| formula | space group | system | method | result | lab value |
|---|---|---|---|---|---|
| SnGeTe2 | Pmn21 | -1.5% biaxial strain in the (010) plane | rVV10 | cell parameter a 4.331 angstrom; cell length b 12.33 angstrom; cell parameter along the c axis 4.682 angstrom; density 5.931 g/cc; mean nearest-neighbour (NN) spacing 2.921 angstrom; shortest Te–X distance (X in the first shell) 2.813 angstrom | - |
| L10 FeNi | - | - | DFT (PBE) | cell parameter a 2.510 angstrom; cell parameter along the c axis 3.582 angstrom; density 8.426 g/cc; mean nearest-neighbour (NN) spacing 2.510 angstrom | a = 2.533, c = 3.582 Å (tetrataenite, tetraauricupride type, primitive tetragonal cell, Z=1); FeNi (tetrataenite, P4/mmm): density 8.275 g/cm³ (calculated from cell) |
| Ge3Si3N8 | R-3m | under uniaxial strain of +1.2% in the [1-100] direction | DFT (PBEsol) | cell parameter a 5.700 angstrom; cell parameter along the c axis 13.82 angstrom; density 5.346 g/cc; mean nearest-neighbour (NN) spacing 1.841 angstrom; shortest N–X distance (X in the first shell) 1.777 angstrom; longest center-to-vertex distance in the N coordination polyhedron 1.999 angstrom | - |
| Hg2La | P6/mmm | - | DFT (PBE) | cell parameter a 5.092 angstrom; cell parameter along the c axis 3.616 angstrom; density 11.04 g/cc; mean nearest-neighbour (NN) spacing 3.110 angstrom | a = 4.958, c = 3.64 Å (AlB2 type) |
| CrTa2N3 | P-62m | at 3 GPa | DFT (PBEsol) | cell parameter a 5.042 angstrom; cell parameter along the c axis 2.868 angstrom; density 11.99 g/cc; mean nearest-neighbour (NN) spacing 1.974 angstrom; shortest Cr–X distance (X in the first shell) 1.892 angstrom; longest center-to-vertex distance in the Cr coordination polyhedron 1.892 angstrom | - |
| Zr2SrBaO6 | Amm2 | - | DFT (PBEsol) | cell parameter a 8.309 angstrom; cell length b 5.877 angstrom; cell parameter along the c axis 5.894 angstrom; density 5.808 g/cc; mean nearest-neighbour (NN) spacing 2.207 angstrom; shortest O–X distance (X in the first shell) 2.057 angstrom | - |
| Bi2TlAgO7 | I-4m2 | at 2.5 GPa | DFT (PBEsol) | cell parameter a 4.180 angstrom; cell parameter along the c axis 18.20 angstrom; density 8.798 g/cc; mean nearest-neighbour (NN) spacing 2.152 angstrom; average Tl-site bond length (8 nearest neighbors) 2.631 angstrom | - |
| CuBiVO4 | P4322 | - | PBE+U | cell parameter a 6.660 angstrom; cell parameter along the c axis 9.657 angstrom | - |